Computed values

Formula, Symmetry, Case, experiment, Method, Remark, E_f [eV per atom]
strontium tin titanium oxide (Sr2SnTiO6), Pmm2, -, -, DFT-LDA, doubtful: it includes the strain energy of another functional's geometry, -3.04
NbMo2TaS8, P-6m2, -, -, PBE+D3(BJ), -, -1.09
lutetium titanium germanide (LuTiGe), P4/nmm, -, -, DFT (PBEsol), -, -0.75
CuCo2AuSn2 intermetallic, P-3m1, -, -, PET-OMat-S (machine-learned potential), -, 0.07
PtSeTe, P3m1, "P3m1 chemical order, 75% hetero-pairs", -, optB88-vdW, doubtful: it includes the strain energy of another functional's geometry, -0.35
SSeTi, P2_1/m, -, -, MACE-MPA-0 (machine-learned potential), doubtful: it includes the strain energy of another functional's geometry, -1.19
HfZr2NbO8, P-4m2, -, -, DFT-LDA, doubtful: it includes the strain energy of another functional's geometry, -3.56
Fe3IrPtNi intermetallic, P4mm, -, -, DFT (r2SCAN), not the ground state; doubtful: it includes the strain energy of another functional's geometry, -0.10
potassium scandium oxide (KScO2), I4_1/amd, -, -, vdW-DF, -, -2.73
PtMgSe2, C2/m, -, -, DFT (PBE), -, -0.66
RuCo7 intermetallic, P4/mmm, -, -, DFT-LDA, doubtful: it includes the strain energy of another functional's geometry, 0.09
indium aluminum arsenide (In6AlAs7), Cm, -, -, PBEsol+D3, doubtful: it includes the strain energy of another functional's geometry, -0.23
Mg3P2, Ia-3, -, "formation enthalpy -464.6 kJ/mol, or -0.9631 eV/atom (298 K, relative to white phosphorus)", DFT (PBE), -, -0.70
PbSSnTe, R3m, -, -, rev-vdW-DF2, -, -0.25
GeO8Si3, Cmmm, -, -, MACE-MPA-0 (machine-learned potential), -, -2.52
Er2La3Mn2 intermetallic, C2/c, -, -, DFT (PBE), -, 0.18
scandium aluminum nitride (ScAl3N4), Pm-3m, -, -, DFT (r2SCAN), doubtful: it includes the strain energy of another functional's geometry, -1.44
RuFe2Pd, P4/mmm, -, -, PET-OMat-S (machine-learned potential), -, 0.13
C8Si7Sn, R3m, -, -, DFT (r2SCAN), -, -0.14
lanthanum ruthenium aluminum oxide (La2RuAlO6), P4/mmm, -, -, WC, doubtful: it includes the strain energy of another functional's geometry, -2.92
Sn2ZrTiO6, P4/mmm, -, -, DFT (PBE), -, -2.26
K8S3Se, Pm-3m, -, -, AM05, -, -1.16
BeZn3Te4, P3m1, -, -, DFT (PBEsol), -, -0.36
platinum palladium nickel silicide (PtPdNi2Si4), Pm, -, -, DFT (PBEsol), -, -0.64